Computed values

Ge5Te6 (space group R-3m, no. 166) was studied in r²SCAN+rVV10, where its lowest plasmon equals 16.80 eV and its width of hyperbolic range equals 0.00 eV.